{"formula": "cobalt monosilicide (CoSi)", "sg": "#198", "case": "Br trapped at a vacancy of Co, Br coordinated by 7 Si and 6 Co", "xc": "r²SCAN+rVV10 on rescaled r²SCAN geometries", "remark": "not checked against measurements; the small cell strains the interstitial, raising its energy", "Eb of interstitial Br to the vacancy (no ZPE, Eb > 0 for attraction) [eV]": 4.25, "trapping energy of interstitial bromine at the vacancy (positive if trapping is favourable, including r2SCAN zero-point energy) [eV]": 4.27}
{"formula": "OH/H-terminated Si0.5Ge0.5(100) (OH on Si and H on Ge in each dimer, alternating sides of the row)", "case": "etch step (*Ge)2(*GeH)Si(OH) + HBr(g) → (*Ge)(*GeH)SiBr(OH) + *GeH (HBr breaking the Si-Ge back bond), fourfold-coordinated Si, initially 1.66 Å from O and 2.39/2.39/2.46 Å from its Ge neighbors, 2.39 Å bond dissociates, 1.22 nm² simulation cell", "xc": "r²SCAN+rVV10", "remark": "one random arrangement of the alloy", "length of the newly formed Si–Br bond in the product [angstrom]": 2.28, "length of the newly formed Ge–H bond in the product [angstrom]": 1.55}
{"formula": "gaseous SiCl2(py)", "case": "name: dichloro(pyridine)silicon", "xc": "G0W0@ωB97X-D3(BJ)//ωB97X-D3(BJ)", "remark": "not checked against measurements", "ionisation energy of occupied level 17, counted from the highest, degenerate levels grouped [eV]": 21.9, "ionisation energy of occupied level 18, counted from the highest, degenerate levels grouped [eV]": 23.7, "ionisation energy of occupied level 19, counted from the highest, degenerate levels grouped [eV]": 24.4, "ionisation energy of occupied level 20, counted from the highest, degenerate levels grouped [eV]": 25.5, "ionisation energy of occupied level 21, counted from the highest, degenerate levels grouped [eV]": 26.5, "ionisation energy of occupied level 22, counted from the highest, degenerate levels grouped [eV]": 30.7}
{"formula": "monolayer GaSe-type AlSe on a polar monolayer of CuInP2Se6", "case": "√3×√3 on 1×1 cells, rotated by 30°, the polar layer strained to fit, the polar layer's dipole away from GaSe-type AlSe, which lies on its side without the Cu", "xc": "HSE06-D3(BJ) on r²SCAN+rVV10 geometries", "remark": "not checked against measurements", "electrostatic potential difference (top vacuum minus bottom vacuum) [V]": -0.343}
{"formula": "amorphous indium-zinc oxide (5:1 In:Zn)", "case": "O atom (bonded to 3 In and 1 Zn at 2.05 to 2.35 Å), non-defective cell, melt-quench realization 7", "xc": "HSE06 on r²SCAN geometries", "remark": "such values missed their lab check; a learned potential made the glass", "¹⁷O quadrupolar coupling constant C_Q [MHz]": 1.99}
{"formula": "aqueous-phase scission of the indium–phosphorus bond in InCl2(H2O)-PH2 (a molecular model for InP) by HF", "case": "1 M etchant, 3 more waters treated explicitly, bond from the metal to the incoming group forms first", "xc": "PBE0-D3(BJ)/SMD//B3LYP-D4", "remark": "this method missed its lab check; the metal has fewer neighbors than in many solids, so may react far more easily than its film; the metal may hold too few waters; ωB97M-V's barriers on metals are below measured ones", "ΔG‡ at 25 °C (maximum rise in G from the reactants or any prior minimum) [kJ/mol]": 62.8, "per-bond log10 TST rate (rate in s⁻¹) for 1 M etchant at T = 25 °C": 1.8}
{"formula": "bare WC(0001), ending in W", "case": "ordered monolayer of the phosphonic acid C4H11O3P (R-PO(OH)2 → RPO3H* + ½ H2, R = butyl), 4.55 molecules per nm², 1 per cell", "xc": "optB88-vdW on rev-vdW-DF2 geometries", "remark": "not checked against measurements; noisy by about 0.05 eV", "work function of the unfunctionalized surface [eV]": 5.07}
{"formula": "the aqueous cleavage of the Si-O bond of SiF3-OSiH3 (a cluster model of SiO2) by H3PO4", "case": "6 further explicit waters, etchant at 1 mol/L, associative path", "xc": "ωB97M-V/C-PCM//B3LYP-D4", "remark": "this method missed its lab check", "relative Gibbs energy of intermediate 3 (adduct, 25 °C, separated reactants = 0) [kJ/mol]": 36.3, "relative Gibbs energy of TS4 (Si-O bond breaking, 25 °C, separated reactants set to zero) [kJ/mol]": 58.3, "relative Gibbs energy of the post-reaction complex (25 °C, separated reactants as zero) [kJ/mol]": 53.5}
{"formula": "amorphous In-Ga-Zn-O (In:Ga:Zn = 4:1:1)", "case": "In atom (bonded to 5 O; to 6 O without the defect; 3.64 Å from the defect) at two interstitial H from a split H2 (charge 0; as one H on metal and a hydroxyl; the metals nearest to either H are In at 1.8 Å, In at 2.6 Å, In at 2.6 Å, In at 2.6 Å and In at 2.7 Å)", "xc": "DFT (r2SCAN)", "remark": "such values missed their lab check, which had only other elements; a learned potential made the glass", "¹¹⁵In nuclear quadrupole coupling constant (C_Q) [MHz]": -132, "ηQ": 0.54}
{"formula": "A-type lanthanum oxide", "case": "lanthanum-site iron (Fe_La), total magnetic moment 6 μB for q = +1 and 5 μB for q = 0", "xc": "DD-r²SCAN", "remark": "the host also self-traps holes; from an extrapolated curve; such barriers missed their lab check, and real ones can be far lower", "classical hole capture barrier at charge 0 from the configuration coordinate diagram [eV]": 0.01}
{"formula": "cubic diamond (carbon)", "case": "substitutional sodium dopant (Na_C), charge -2, spin 1/2, about C3v symmetry, nucleus: C with 4 C at 1.52 to 1.54 Å, 3.63 Å from the atom with the most spin, mean of 3 alike", "xc": "r²SCAN on HSE06 geometries", "local spin population from Voronoi analysis [electrons]": 0.012}
{"formula": "Ge_1 on Os(0001)", "xc": "RPBE", "remark": "the same calculation in r2SCAN+rVV10 missed its lab check on barriers", "activation energy for adatom hopping along the easiest direction [eV]": 0.221}
{"formula": "aqueous-phase [PbBr(H2O)4]+", "case": "roughly square pyramidal, singlet", "xc": "B3LYP-D4/C-PCM with 12 explicit outer waters", "average Pb–Br bond length [angstrom]": 2.922, "mean Pb–O(H2O) bond length [angstrom]": 2.658, "count of donated hydrogen bonds to outer-sphere water": 8, "number of hydrogen bonds donated to the solute by outer-shell water molecules": 5}
{"formula": "otherwise uncovered (110) surface of InSb", "case": "reaction H2(g) + Cl* → H* + HCl(g) (exchange with a surface group; the molecule's H atom bonds to the surface group's Cl atom, and the rest of the molecule stays on the surface) at a surface In atom, H bonded to a neighbouring Sb, A = 1.80 nm² per cell", "xc": "transition-state theory on HSE06-D3(BJ)//r²SCAN+rVV10", "remark": "not checked against measurements; the products lie above the transition state", "base-10 logarithm of the per-site rate (s⁻¹, per free site) of barrier crossing from the gas at 1 Torr and 300 °C": -3.8, "base-10 logarithm of the per-site rate (s⁻¹, per free site) of barrier crossing from the gas at 1 Torr and 400 °C": -2.6, "base-10 logarithm of the per-site rate (s⁻¹, per free site) of barrier crossing from the gas at 1 Torr and 500 °C": -1.8}
{"formula": "amorphous In-Ga-Zn-O (In:Ga:Zn = 1:2:1)", "case": "Zn atom (neighbours O at 1.98, 2.01, 2.10 and 2.38 Å; H at 1.78 Å; nearest metal Ga at 3.11 Å; 1.78 Å from the defect) at an O vacancy with one H 2.3 Å away (charge -1; as H on metal; the missing O was bonded to 1 In, 2 Ga and 1 Zn; the metals nearest to the vacant site are Ga at 1.6 Å, In at 1.7 Å, Ga at 2.5 Å, Zn at 2.6 Å and In at 3.7 Å)", "xc": "HSE06 on r²SCAN geometries", "remark": "such values missed their lab check; a learned potential made the glass; metals trap two of the electrons, and in HSE06 such forms are almost never as stable as charge +1", "⁶⁷Zn quadrupole coupling constant (C_Q) [MHz]": -10.7, "ηQ": 0.73}
{"formula": "2H-aluminum nitride", "case": "complex of aluminum-site beryllium and an aluminum monovacancy (Be_Al–V_Al), charge -1, spin 3/2, about Cs symmetry, nucleus: N with 1 Be at 1.76 Å and 2 Al at 1.87 Å, with the most spin", "xc": "hybrid DFT (HSE06)", "remark": "a state with opposed spins is lower; the ground state is unsure", "¹⁴N principal hyperfine coupling constant (smallest in magnitude) [MHz]": -3.55, "¹⁴N A-tensor eigenvalue of intermediate magnitude [MHz]": -3.58, "¹⁴N hyperfine A-tensor eigenvalue with the largest absolute value [MHz]": 32.3, "core-polarization correction to the ¹⁴N Fermi-contact hyperfine coupling [MHz]": -12.1}
{"formula": "adsorbed SiH3Br on Si–Ti-terminated C54-TiSi2(131) (lattice constants ordered a < b < c)", "xc": "RPBE//rev-vdW-DF2", "remark": "the same calculation in rev-vdW-DF2 missed its lab check on binding energies; some starts fell apart, so it may be short-lived", "harmonic Gibbs free energy of adsorption at 10 Pa and 200 °C [eV]": 0.45, "harmonic Gibbs free energy of adsorption at 10 Pa and 300 °C [eV]": 0.70, "harmonic Gibbs free energy of adsorption at 10 Pa and 400 °C [eV]": 0.94}
{"formula": "polar o-HfO2 co-doped on the cation sublattice with Mg (6.25%) and Nb (12.5%)", "case": "fully relaxed (zero stress), one Hf26Nb4Mg2O64 SQS realization, single ferroelectric domain, Voigt axes 1 ∥ long lattice vector and 3 ∥ P counted from fluorite", "xc": "DFT (r2SCAN)", "remark": "not checked against measurements", "e33 [C m⁻²]": -1.43, "e31 [C m⁻²]": -2.67, "e32 [C m⁻²]": -1.74, "e15 [C m⁻²]": -0.39, "e24 [C m⁻²]": 0.64}
{"formula": "amorphous In-Ga-Zn-O (In:Ga:Zn = 3:1:1)", "case": "O atom (bonded to 4 In; 3.43 Å from the defect) at interstitial H (charge -1; as a hydroxyl; nearest metals In at 2.6 Å, Zn at 2.8 Å, In at 2.8 Å, In at 2.9 Å and In at 3.0 Å)", "xc": "LAK on r²SCAN geometries", "remark": "such values missed their lab check; a learned potential made the glass; it may ionize in a larger cell; metals trap two of the electrons, and in HSE06 such forms are almost never as stable as charge +1; includes a lasting rearrangement of the glass; the sign means little, as η is near 1", "¹⁷O quadrupolar coupling constant C_Q [MHz]": 1.90}
{"formula": "molybdenum phosphide (MoP)", "sg": "#187", "case": "B trapped at a vacancy of Mo", "xc": "r²SCAN+rVV10 on rescaled r²SCAN geometries", "remark": "not checked against measurements", "log10 of the vacancy-to-host-atom ratio at which half of the boron is trapped at 100 °C": -12.2, "log10 of the vacancy-to-host-atom ratio at which half of the boron is trapped at 400 °C": -7.2, "log10 of the vacancy-to-host-atom ratio at which half of the boron is trapped at 800 °C": -4.9}
{"formula": "antimony telluride (Sb2Te3)", "case": "recoiling Sb atom, tetradymite, 6 Te neighbours, 140 atoms, 0 K, r2SCAN+rVV10 lattice, kick direction [-0.49 -0.51 1 -0.26], 24° off the nearest bond, impact parameter 1.3 Å at the Te atom 2.9 Å downstream, one simulation after a 13.1 eV kick", "xc": "r²SCAN molecular dynamics", "residual misplaced atom count (interstitial, shifted or anti-site)": 2, "like-atom replacement count": 1, "distance between the initial and final positions of the primary knock-on atom (PKA) [angstrom]": 4.1}
{"formula": "N vacancy plus H close to the interface between SiO2 and a polar face of GaN", "case": "interface 2 (SiO2 on N-polar GaN(000-1)), 5.9 Å into the GaN", "xc": "DFT (r2SCAN)", "remark": "one site in one model; the passivant doesn't stay bonded at the defect; not checked against measurements", "H binding energy at fixed charge state q = +2 (free-atom reference, positive = bound) [eV]": 3.37, "H BE w.r.t. isolated atom (Fermi level at GaN VB maximum, positive = bound) [eV]": 3.26, "energy released on binding a free H atom with the Fermi level in the middle of the GaN band gap [eV]": 2.08}
{"formula": "α-quartz silica", "sg": "#154", "case": "complex of silicon-site magnesium and silicon-site tin (Mg_Si–Sn_Si), defect charge -1, electron spin 1/2, point symmetry ~C1", "xc": "hybrid DFT (HSE06)", "remark": "HSE06, which gave the structure, may spread the hole too far", "integrated spin density summed over all Mg sites [electrons]": -0.01, "integrated spin density summed over all O sites [electrons]": 1.01, "integrated spin density summed over all Si sites [electrons]": 0.00, "integrated spin density summed over all Sn sites [electrons]": -0.01}
{"formula": "Pt(111) with adsorbed TaCl5 and no other surface species or termination layer", "case": "non-dissociative adsorption, θ = 0.94 nm⁻²", "xc": "r²SCAN+rVV10", "remark": "this method missed its lab check", "E_ads (negative for stable adsorption) [eV]": -2.26}